Computed values

InCd$_{2}$AgO$_{4}$ [I$\bar{4}$2m, No. 121] (using the AgZn$_{2}$InO$_{4}$ cell parameters) was studied in DFT-HSE06, where its theoretical bandgap energy equals 0.55 eV. Within AM05, Au6LiAg [Cmmm] is found to have a theoretical bandgap energy of 0.00 eV. ilmenite-type NbLiO$_{3}$ (+1.5% [1$\bar{1}$00]/[11$\bar{2}$0] shear strain) was studied in DFT-HSE06, where its theoretical bandgap energy equals 5.56 eV. In experiments on unstrained NbLiO3 (R3c), the band gap is 4.0 eV (approximate value). Within SCAN+rVV10, ordered Sn$_{0.5}$Ge$_{0.125}$Si$_{0.375}$ [R3m, No. 160] (+2.25% [1$\bar{1}$00]/[0001] shear strain) is found to have a theoretical bandgap energy of 0.00 eV. GeNH$_{6}$F [R3m, No. 160] was studied in DD-PBE0, where its theoretical bandgap energy equals 8.67 eV. Within PBEsol+D3(BJ), Cd$_{5}$Mg$_{2}$S$_{7}$ [R3m, No. 160] is found to have a theoretical bandgap energy of 1.62 eV. NiLaMgSi$_{2}$ [I$\bar{4}$m2, No. 119] (using the MgLaPdSi$_{2}$ cell parameters) was studied in r2SCAN+rVV10, where its theoretical bandgap energy equals 0.00 eV. CoNiZnGe [I-4m2] was studied in HSE12s, where its theoretical bandgap energy equals 0.00 eV. Within DFT-HSE06, ZnScY$_{2}$ [P4mm, No. 99] is found to have a theoretical bandgap energy of 0.00 eV. ZrSi2O6 [P-31m] (on the lattice of ZrGe2O6) was studied in DFT-HSE06, where its theoretical bandgap energy equals 4.90 eV. NaLuS2 [R-3m] (-1.5% biaxial strain in the (0001) plane) was studied in DFT-HSE06, where its theoretical bandgap energy equals 3.12 eV. Al$_{6}$AgBa [P4/mmm, No. 123] was studied in r2SCAN+SOC, where its theoretical bandgap energy equals 0.00 eV. Within DD-PBE0+SOC, TiGa$_{3}$AlO$_{8}$ [Cm, No. 8] is found to have a theoretical bandgap energy of 5.08 eV. Within DFT-r2SCAN, PtPd$_{2}$Rh$_{3}$O$_{6}$ [C2/m, No. 12] is found to have a theoretical bandgap energy of 0.00 eV. Within DD-PBE0, AlSc$_{2}$RhS$_{6}$ [R$\bar{3}$, No. 148] is found to have a theoretical bandgap energy of 1.12 eV. Ga$_{8}$P$_{3}$As$_{4}$Sb [Pm, No. 6] was studied in GW (G0W0@r2SCAN), where its theoretical bandgap energy equals 1.24 eV. Na3LuBrCl5 [P1] was studied in DFT-HSE06, where its theoretical bandgap energy equals 6.18 eV. RuHf$_{3}$N$_{4}$ [Cmmm, No. 65] was studied in HISS, where its theoretical bandgap energy equals 0.00 eV. Zr2CN4 [P-3m1] was studied in DFT-HSE06, where its theoretical bandgap energy equals 3.05 eV. Within revTPSS, PdTi$_{2}$Te$_{3}$Se$_{3}$ [R3, No. 146] (using the PdPt$_{2}$Te$_{3}$Se$_{3}$ cell parameters) is found to have a theoretical bandgap energy of 0.00 eV. Mg$_{2}$Cd$_{4}$Se$_{3}$STe$_{2}$ [C2, No. 5] was studied in PBE0-1/3, where its theoretical bandgap energy equals 2.89 eV. Within TM, Ir$_{2}$BaSi$_{2}$ [I4/mmm, No. 139] is found to have a theoretical bandgap energy of 0.00 eV. Al$_{4}$Te$_{3}$SeAt$_{4}$ [P1, No. 1] was studied in HISS, where its theoretical bandgap energy equals 2.23 eV. GaAl$_{2}$B$_{2}$P$_{5}$ [Cm, No. 8] (uniaxially strained by +4.5% along [010]) was studied in DSH, where its theoretical bandgap energy equals 1.47 eV. Within WC+SOC, ordered Na$_{0.5}$K$_{0.5}$Br [Fm$\bar{3}$m, No. 225] is found to have a theoretical bandgap energy of 3.25 eV. Hg$_{2}$CdMg$_{2}$Te$_{5}$ [R3m, No. 160] was studied in HISS, where its theoretical bandgap energy equals 1.23 eV. Within DFT-PBEsol, chalcopyrite MgGeP$_{2}$ is found to have a theoretical bandgap energy of 1.29 eV. In experiments on MgGeP2 (sphalerite, F-43m), the band gap is 2.0 eV. MnGe$_{4}$S$_{2}$Se$_{3}$ [R3m, No. 160] was studied in DFT-HSE06 (remark: not the ground state), where its theoretical bandgap energy equals 0.94 eV. TaTiSi [I4/mmm] (on the lattice of ZrTiSi) was studied in DFT-HSE06, where its theoretical bandgap energy equals 0.00 eV. Within rVV10, TiHf$_{2}$Se$_{3}$S$_{3}$ [P1, No. 1] is found to have a theoretical bandgap energy of 0.26 eV. Zn$_{3}$MgSSe$_{3}$ [P3m1, No. 156] was studied in r2SCAN+D4, where its theoretical bandgap energy equals 2.24 eV. Within MS-PBEl, Mg2Hf3Cu [P4/mmm] is found to have a theoretical bandgap energy of 0.00 eV.